Simulation summary

Formula, System, Method, Remark, Enthalpy relative to the separated reactants at 298 K [kJ/mol]
product complex of the gas-phase silylation Nb((CH3)3CN)(N(CH3)2)3 + Si2H6 → Nb((CH3)3CN)(N(CH3)2)2(SiH3) + SiH3N(CH3)2, calculated as a singlet, PW6B95-D3(BJ)//ωB97X-D3(BJ), not checked against measurements, -9.6
pre-reactive complex for gas-phase ligand exchange between MoO2F2 and AlH(CH3)2 to form MoH(O)2F and Al(CH3)2F, calculated as a singlet, r²SCAN-D4//ωB97X-D3(BJ), not checked against measurements, -141.2
intermediate of the gas-phase ligand exchange Cu(iPr-amd) + Al(CH3)2Cl → CuCl + Al(iPr-amd)(CH3)2, "singlet, with both the old and the new bonds; iPr-amd: N,N'-diisopropylacetamidinate", PBE0-D3(BJ)//ωB97X-D3(BJ), not checked against measurements, -245.8
product complex of the gas-phase abstraction TaH3Cp2 + OH → TaH2Cp2 + H2O, doublet spin state, ωB97M-V//ωB97X-D3(BJ), not checked against measurements; strong spin-orbit coupling is left out, -254.8
an intermediate of the gas-phase ligand exchange MoF5 + Al(CH3)2Cl → MoClF4 + Al(CH3)2F, "doublet, with both the old and the new bonds", PBE0-D3(BJ)//ωB97X-D3(BJ) (ωB97X-V for some structures), not checked against measurements, -141.8
the reactant complex of the gas-phase silylation Cu(Me-amd) + SiH4 → Cu(SiH3) + HMe-amd, "singlet; HMe-amd: N,N'-dimethylacetamidine, Me-amd: N,N'-dimethylacetamidinate", ωB97M-V//ωB97X-D3(BJ), not checked against measurements, -86.6
exit-channel complex of the protolysis Rh(CH2CHCH2)(CO)2(g) + CH3OH(g) → Rh(CH3O)(CO)2(g) + CH3CHCH2(g), calculated as a singlet, r²SCAN-D4//ωB97X-D3(BJ), not checked against measurements, -12.6
reactant complex of the gas-phase reaction HfCp2Cl2 + Si(OH)3(Si(OH)3) → Hf(Si(OH)3)Cp2Cl + SiCl(OH)3, "singlet; second reactant: a molecular model of an oxygen vacancy, which is an Si-Si bond; surface modeled: silica", ωB97M-V//ωB97X-D3(BJ), not checked against measurements, -46.3
the product complex of the gas-phase ligand exchange GaF3 + TiCl4 → GaClF2 + TiCl3F, singlet, PW6B95-D3(BJ)//ωB97X-D3(BJ), not checked against measurements, -156.9
intermediate in the gas-phase exchange of ligands between TiBr4 and Al(C2H5)3 to give Ti(C2H5)Br3 and Al(C2H5)2Br, "in the singlet state, with the new bonds and those yet to be cleaved", ωB97M-V//ωB97X-D3(BJ), not checked against measurements, -43.5
intermediate in the gas-phase exchange of ligands between TiBr4 and BCl3 to give TiBr3Cl and BBrCl2, "in the singlet state, with the new bonds and those yet to be cleaved", PW6B95-D3(BJ)//ωB97X-D3(BJ), not checked against measurements, 34.3
reactant complex of the gas-phase reaction Al(CH3CH(CH3)O)(CH3)2 + Si(OH)2(OSiH3)2 → Al(OSi(OH)(OSiH3)2)(CH3CH(CH3)O)(CH3) + CH4, singlet; second reactant: a molecular model of a geminal silanol; surface modeled: silica, ωB97M-V//ωB97X-D3(BJ), not checked against measurements, -106.5
the reactant complex of the gas-phase ligand exchange Al(CH3CH(CH3)O)(CH3)2 + BH3 → AlH(CH3)2 + BH2OCH(CH3)2, singlet, PW6B95-D3(BJ)//ωB97X-D3(BJ), not checked against measurements, -134.9
the reactant complex of the gas-phase oxygen transfer CuCl + N2O → CuOCl + N2, singlet, ωB97M-V//ωB97X-D3(BJ), not checked against measurements, -85.0
reactant complex for MoOF4(g) + Si(OH)(CH3)(OSiH3)2(g) → MoO(OSi(CH3)(OSiH3)2)F3(g) + HF(g), singlet; second reactant: a molecular model of a silanol beside a methyl; surface modeled: a low-k organosilicate, r²SCAN-D4//ωB97X-D3(BJ), not checked against measurements, -74.5
product complex of the gas-phase reaction Zr(N(CH3)2)4 + SiH3NHSiH3 → Zr(N(SiH3)2)(N(CH3)2)3 + HN(CH3)2, singlet; second reactant: a molecular model of an imide bridge; surface modeled: silicon nitride, r²SCAN-D4//ωB97X-D3(BJ), not checked against measurements, -92.6